Calculated properties

rev-vdW-DF2 gives the elementary step SiHCl* + * → SiH* + Cl* on Ni(111) (remark: not checked against measurements) a ΔE_rxn (species adsorbed separately) of -0.50 eV.

r2SCAN meta-GGA predicts that a Ga atom (with a share of the trapped electrons; neighbours O at 1.90 and 1.95 Å; H at 1.68 Å; nearest metal Ga at 2.47 Å; 1.2 Å from the defect) at an O vacancy holding one H (charge -1; as H on metal; the missing O was bonded to 4 Ga; nearest metals Ga at 1.2 Å, Ga at 1.5 Å, Ga at 3.2 Å, Ga at 3.4 Å and Ga at 3.4 Å) in a-Ga2O3 (remark: not checked against measurements; a learned potential made the glass; metals trap two of the electrons, and in HSE06 such forms are almost never as stable as charge +1; without the cell's charged background, about 0.2 eV higher per unit of positive charge; with the core hole its sign may differ) has a Ga 1s BE shift (initial state only) vs. mean Ga BE of the defect-free film of 0.54 eV and a Ga 1s binding energy shift in the initial-state approximation, relative to the same atom without the defect of 0.63 eV.

r²SCAN with HSE06 band edges predicts that substitutional Ir on the In site in bixbyite diindium trioxide in No. 206 (Wyckoff site 8a, coordination number 6 with O ligands, mean distance 2.18 Å, each chemical potential equal to the energy per atom of the pure element) (remark: a lower state may be missing; not checked against measurements) has a midgap formation energy of 2.01 eV and a thermodynamically stable charge state at EF = E_VBM + Eg/2 of 2 e.

r²SCAN on HSE06 geometries predicts that a complex of a vacancy on the O sublattice and H in an interstitial position in low quartz (silicon(IV) oxide) (charge 0, spin 1/2, about C1 symmetry, nucleus: O with 2 Si at 1.61 to 1.62 Å, 3.36 Å from the atom with the most spin) (remark: this charge is never the stable one; in a test radical the isotropic part was over 25% off the all-electron value) has an isotropic hyperfine interaction with the oxygen-17 nucleus of -13.7 MHz and a ¹⁷O dipolar hyperfine coupling T (A∥ = a_iso + 2T) of -2.22 MHz.

harmonic transition-state theory on optB88-vdW//rev-vdW-DF2 predicts that CH2CCHCHCHCHCC(ads) → CH2CCHCH(ads) + CHCHCC(ads) on PtSi(011) with Si termination, axes b < a < c (remark: the same calculation in rev-vdW-DF2 missed its lab check on barriers; a much lower path may exist) has a lg(k_fwd/s⁻¹) at 200 °C of -9.4, a lg(k_fwd/s⁻¹) at 300 °C of -5.6, a lg(k_fwd/s⁻¹) at 400 °C of -2.9 and a log10 kb (s⁻¹ per site, unit coverages) at 300 °C of -7.9.

LAK on r²SCAN geometries predicts that an O atom (bonded to 3 In; 3.49 Å from the defect) at an O vacancy (charge 0; the missing O was bonded to 2 In and 2 Zn; nearest metals Zn at 1.6 Å, In at 1.9 Å, In at 2.2 Å, Zn at 2.4 Å and In at 3.5 Å) in a-InGaZnO (In:Ga:Zn = 2:1:1) (remark: such values missed their lab check; a learned potential made the glass) has a C_Q(¹⁷O) of 4.07 MHz.

r²SCAN + dilute-defect thermodynamics predicts that Al on Cu's site in CuAl in C2/m (site of multiplicity 4 and symmetry m, lowest such form found, cell with β = 125°) (remark: not checked against measurements) has an Arrhenius formation energy at 300 °C at exact stoichiometry of 0.57 eV, an E_f^eff (300 °C, 0.2 at.% excess Al) of 0.05 eV and an E_f^eff (300 °C, 0.2 at.% excess Cu) of 1.00 eV.

HSE06 hybrid DFT predicts that an O vacancy holding one H in amorphous In-Ga-Zn oxide (In:Ga:Zn = 2:3:1) (mean over sites, Fermi level at the conduction band minimum, against ½O2 and ½H2) (remark: a learned potential made the glass; not checked against measurements) has a ΔEf (charge +1) of 3.28 eV.